Calculated properties

| crystal | symmetry | observed | theory | result |
|---|---|---|---|---|
| orthorhombic C4H12Si | Pnma | - | r2SCAN+rVV10 shifted to the HSE06 gap | long-wavelength limit of the optical refractive index n∞ 1.54; high-frequency dielectric constant ε∞ 2.36; RI at 589 nm 1.55; birefringence in the long-wavelength limit 0.002; Δn(589 nm) 0.002; Vd 58 |
| orthorhombic MgSc2S4 | Pnma | - | r2SCAN shifted to the HSE06 gap | long-wavelength limit of the optical refractive index n∞ 2.43; high-frequency dielectric constant ε∞ 5.92; RI at 589 nm 2.60; birefringence in the long-wavelength limit 0.028; Δn(589 nm) 0.047; Vd 10 |
| orthorhombic LaCuSnSe3 | Cmcm | - | r2SCAN+rVV10 shifted to the HSE06 gap | long-wavelength limit of the optical refractive index n∞ 3.18; high-frequency dielectric constant ε∞ 10.1; RI at 589 nm 3.87; birefringence in the long-wavelength limit 0.311; Δn(589 nm) 0.551; direct-transition absorption onset at α = 1 × 10⁴ cm⁻¹ 1.99 eV |
| rhombohedral NaBi2ScO6 | R3 | - | r2SCAN shifted to the HSE06 gap | long-wavelength limit of the optical refractive index n∞ 2.33; high-frequency dielectric constant ε∞ 5.42; RI at 589 nm 2.60; birefringence in the long-wavelength limit 0.034; Δn(589 nm) 0.096; direct-transition absorption onset at α = 1 × 10⁴ cm⁻¹ 1.79 eV |
| orthorhombic SrNdAl3O7 | Cmm2 | - | r2SCAN shifted to the HSE06 gap | long-wavelength limit of the optical refractive index n∞ 1.72; high-frequency dielectric constant ε∞ 2.96; RI at 589 nm 1.74; birefringence in the long-wavelength limit 0.034; Δn(589 nm) 0.035; Vd 55 |
| monoclinic KLaP2Se6 | P21/c | - | r2SCAN+rVV10 shifted to the HSE06 gap | long-wavelength limit of the optical refractive index n∞ 2.52; high-frequency dielectric constant ε∞ 6.36; RI at 589 nm 2.71; birefringence in the long-wavelength limit 0.141; Δn(589 nm) 0.172; Vd 9.7 |
| triclinic CoInF6 | P-1 | - | r2SCAN+U shifted to the HSE06 gap | long-wavelength limit of the optical refractive index n∞ 1.56; high-frequency dielectric constant ε∞ 2.44; RI at 589 nm 1.59; birefringence in the long-wavelength limit 0.032; Δn(589 nm) 0.036; Vd 32 |
| monoclinic Ba3MnMo2O9 | C2 | - | r2SCAN+U shifted to the HSE06 gap | long-wavelength limit of the optical refractive index n∞ 2.41; high-frequency dielectric constant ε∞ 5.79; RI at 589 nm 2.08; birefringence in the long-wavelength limit 0.058; Δn(589 nm) 0.206; direct-transition absorption onset at α = 1 × 10⁴ cm⁻¹ 1.77 eV |
| Ce2Hf2O7 pyrochlore | - | - | r2SCAN+U shifted to the HSE06 gap | long-wavelength limit of the optical refractive index n∞ 1.97; high-frequency dielectric constant ε∞ 3.88; RI at 589 nm 2.00; Vd 47; direct-transition absorption onset at α = 1 × 10⁴ cm⁻¹ 3.80 eV; calculated absorption threshold measured from the band-gap energy 0.00 eV |
| rhombohedral ordered Rb0.8Na0.2H | R-3m | - | r2SCAN shifted to the HSE06 gap | long-wavelength limit of the optical refractive index n∞ 1.63; high-frequency dielectric constant ε∞ 2.64; RI at 589 nm 1.68; birefringence in the long-wavelength limit 0.003; Δn(589 nm) 0.006; Vd 16 |
| monoclinic C6H2N14O4 | P21/c | - | r2SCAN+rVV10 shifted to the HSE06 gap | long-wavelength limit of the optical refractive index n∞ 1.85; high-frequency dielectric constant ε∞ 3.41; RI at 589 nm 1.92; birefringence in the long-wavelength limit 0.338; Δn(589 nm) 0.376; Vd 13 |
| Cs2PdBr3Cl | Amm2 | - | r2SCAN+rVV10 shifted to the HSE06 gap | long-wavelength limit of the optical refractive index n∞ 1.75; high-frequency dielectric constant ε∞ 3.08; RI at 589 nm 1.81; birefringence in the long-wavelength limit 0.209; Δn(589 nm) 0.259; Vd 19 |
| tetragonal CrTiVO6 | P42nm | - | r2SCAN+U shifted to the HSE06 gap | long-wavelength limit of the optical refractive index n∞ 2.79; high-frequency dielectric constant ε∞ 7.76; RI at 589 nm 3.47; birefringence in the long-wavelength limit 0.166; Δn(589 nm) 0.031; direct-transition absorption onset at α = 1 × 10⁴ cm⁻¹ 1.96 eV |
| tetragonal Cs3BiBr6 | P42/m | - | r2SCAN+rVV10 shifted to the HSE06 gap | long-wavelength limit of the optical refractive index n∞ 1.93; high-frequency dielectric constant ε∞ 3.71; RI at 589 nm 2.00; birefringence in the long-wavelength limit 0.011; Δn(589 nm) 0.011; Vd 18 |
| triclinic Tl2U3O8(IO3)4 | P-1 | - | r2SCAN shifted to the HSE06 gap + SOC | long-wavelength limit of the optical refractive index n∞ 1.99; high-frequency dielectric constant ε∞ 3.95; RI at 589 nm 2.04; birefringence in the long-wavelength limit 0.152; Δn(589 nm) 0.154; Vd 23 |
| tetragonal Cs2TlHCl6 | I4mm | - | r2SCAN+rVV10 shifted to the HSE06 gap | long-wavelength limit of the optical refractive index n∞ 1.79; high-frequency dielectric constant ε∞ 3.20; RI at 589 nm 1.84; birefringence in the long-wavelength limit 0.042; Δn(589 nm) 0.055; Vd 19 |
| monoclinic EuPS3 | P21/c | - | r2SCAN shifted to the HSE06 gap | long-wavelength limit of the optical refractive index n∞ 2.26; high-frequency dielectric constant ε∞ 5.09; RI at 589 nm 2.37; birefringence in the long-wavelength limit 0.055; Δn(589 nm) 0.056; Vd 11 |
| cubic Cs3SbSe3 | P213 | - | r2SCAN+rVV10 shifted to the HSE06 gap | long-wavelength limit of the optical refractive index n∞ 2.08; high-frequency dielectric constant ε∞ 4.32; RI at 589 nm 2.21; Vd 9.1; direct-transition absorption onset at α = 1 × 10⁴ cm⁻¹ 3.10 eV; calculated absorption threshold measured from the band-gap energy 0.01 eV |
| EuReH9 | Cmcm | - | r2SCAN shifted to the HSE06 gap | long-wavelength limit of the optical refractive index n∞ 2.06; high-frequency dielectric constant ε∞ 4.24; RI at 589 nm 2.17; birefringence in the long-wavelength limit 0.078; Δn(589 nm) 0.134; direct-transition absorption onset at α = 1 × 10⁴ cm⁻¹ 2.55 eV |
| tetragonal BiPd2F11 | I4/mcm | - | r2SCAN shifted to the HSE06 gap | long-wavelength limit of the optical refractive index n∞ 1.95; high-frequency dielectric constant ε∞ 3.79; RI at 589 nm 2.04; birefringence in the long-wavelength limit 0.048; Δn(589 nm) 0.060; Vd 12 |
| monoclinic NiV(PO4)2 | P21/m | - | r2SCAN+U shifted to the HSE06 gap | long-wavelength limit of the optical refractive index n∞ 1.91; high-frequency dielectric constant ε∞ 3.64; RI at 589 nm 1.97; birefringence in the long-wavelength limit 0.253; Δn(589 nm) 0.314; Vd 15 |
| triclinic C10H14ClMnN5O5 | P-1 | - | r2SCAN+rVV10 shifted to the HSE06 gap | long-wavelength limit of the optical refractive index n∞ 1.88; high-frequency dielectric constant ε∞ 3.55; RI at 589 nm 2.00; birefringence in the long-wavelength limit 0.661; Δn(589 nm) 0.867; direct-transition absorption onset at α = 1 × 10⁴ cm⁻¹ 2.58 eV |
| Tb3YN4 | Cmmm | - | r2SCAN shifted to the HSE06 gap | long-wavelength limit of the optical refractive index n∞ 3.12; high-frequency dielectric constant ε∞ 9.74; RI at 589 nm 2.89; birefringence in the long-wavelength limit 0.003; Δn(589 nm) 0.004; direct-transition absorption onset at α = 1 × 10⁴ cm⁻¹ 1.14 eV |
| cubic In2O3 | - | refractive index = 1.95 (at 1250 nm), electronic permittivity = 4.08 (single crystal) | r2SCAN shifted to the HSE06 gap | long-wavelength limit of the optical refractive index n∞ 1.99; high-frequency dielectric constant ε∞ 3.96; RI at 589 nm 2.05; direct-transition absorption onset at α = 1 × 10⁴ cm⁻¹ 3.35 eV; calculated absorption threshold measured from the band-gap energy 0.76 eV; direct-transition absorption onset at α = 10 × 10⁴ cm⁻¹ 3.87 eV |